Simulation summary

one Ta atom filling a monovacancy 2.1 Å beneath the Ru(0001) surface by RPBE on rescaled rev-vdW-DF2 geometries (remark: the same calculation in rev-vdW-DF2 missed its lab check on pure metals) -> E_sub (Ta replacing Ru, solid Ta and Ru as references) -1.12 eV, solute segregation energy (zero at the corresponding site 4.2 Å deep, negative where this site is more stable) -0.49 eV
PtSi(011) slab with one In atom substituted at the Pt site 1.0 Å below its Si-terminated surface, b < a < c setting, In relaxes off-site by r2SCAN+rVV10 on rescaled rev-vdW-DF2 geometries (remark: the same calculation in rev-vdW-DF2 missed its lab check on pure metals) -> substitutional incorporation energy (In source: gaseous InH₃ minus 3/2 H₂, Pt sink: crystalline Pt) -0.74 eV
Pd(111) with one top-layer Pd atom replaced by Sb by RPBE on rescaled rev-vdW-DF2 geometries (remark: the same calculation in rev-vdW-DF2 missed its lab check on pure metals) -> substitutional incorporation energy (Sb source: gaseous SbH₃ minus 3/2 H₂, Pd sink: crystalline Pd) -3.41 eV, solute segregation energy (zero at the corresponding site 4.5 Å deep, negative where this site is more stable) -0.48 eV
single Sb-for-Al substitution 2.1 Å under the mixed Al–Co termination of CoAl(110) by RPBE on rescaled rev-vdW-DF2 geometries (remark: the same calculation in rev-vdW-DF2 missed its lab check on pure metals) -> substitutional incorporation energy (Sb source: gaseous SbH₃ minus 3/2 H₂, Al sink: crystalline Al) 0.72 eV, solute segregation energy (zero at the corresponding site 4.1 Å deep, negative where this site is more stable) -0.38 eV
Rh on Ti's site in amorphous Ti38B25N37, mean over sites by RPBE on r2SCAN geometries (remark: not checked against measurements; a learned potential made the glass) -> E_f of the substitutional defect relative to bulk Rh and bulk Ti 2.28 eV
one Ga atom filling a monovacancy 3.0 Å beneath the Mo(100) surface by r2SCAN+rVV10 on rescaled rev-vdW-DF2 geometries (remark: the same calculation in rev-vdW-DF2 missed its lab check on pure metals) -> substitutional incorporation energy (Ga source: gaseous GaH₃ minus 3/2 H₂, Mo sink: crystalline Mo) -1.79 eV
Pt on Ta's site in amorphous Ta2N, mean over sites by PBEsol on r2SCAN geometries (remark: not checked against measurements; a learned potential made the glass) -> E_f of the substitutional defect relative to bulk Pt and bulk Ta 1.32 eV
Hf in place of one Si atom 1.5 Å below the Si-terminated CoSi2(111) surface by rev-vdW-DF2 (remark: this method missed its lab check on pure metals; the thin clean slab is slightly more stable with its upper planes slid) -> E_sub (Hf replacing Si, solid Hf and Si as references) 0.29 eV, solute segregation energy (zero at the corresponding site 6.1 Å deep, negative where this site is more stable) -0.07 eV
I replacing one Ni atom at a depth of 4.4 Å in Ni-terminated δ-Ni₂Si(100), c > a > b cell setting by RPBE on rescaled rev-vdW-DF2 geometries (remark: the same calculation in rev-vdW-DF2 missed its lab check on pure metals; the clean slab may be magnetic; metastable, as a structure with a displaced host atom lies over 1 eV lower) -> substitution energy with I referenced to HI(g) − ½ H₂(g) and Ni to ferromagnetic bulk Ni 6.17 eV
Si/Ti-terminated C54-TiSi₂(131) with one Si atom 0.5 Å below the surface replaced by C, lattice constants ordered a < b < c by r2SCAN+rVV10 on rescaled rev-vdW-DF2 geometries (remark: the same calculation in rev-vdW-DF2 missed its lab check on pure metals; a host atom moved far off its site) -> energy cost of replacing one silicon atom by carbon, relative to gaseous CH₄ less 2 H₂ and to solid silicon 2.94 eV, solute segregation energy (zero at the corresponding site 4.6 Å deep, negative where this site is more stable) -1.31 eV
W in place of one Al atom 2.7 Å below the Al-terminated γ-TiAl(110) surface, indices of the four-atom cell by r2SCAN+rVV10 on rescaled rev-vdW-DF2 geometries (remark: the same calculation in rev-vdW-DF2 missed its lab check on pure metals; the slab may have a lower magnetic state) -> E_sub (W replacing Al, solid W and Al as references) 1.18 eV, solute segregation energy (zero at the corresponding site 5.5 Å deep, negative where this site is more stable) 0.08 eV
Ir(111) with one top-layer Ir atom replaced by N, N displaced from the lattice site after relaxation by rev-vdW-DF2 (remark: this method missed its lab check on pure metals; metastable, as the impurity lies lower away from the site) -> substitutional incorporation energy (N source: gaseous NH₃ minus 3/2 H₂, Ir sink: crystalline Ir) 2.35 eV, solute segregation energy (zero at the corresponding site 4.4 Å deep, negative where this site is more stable) -2.16 eV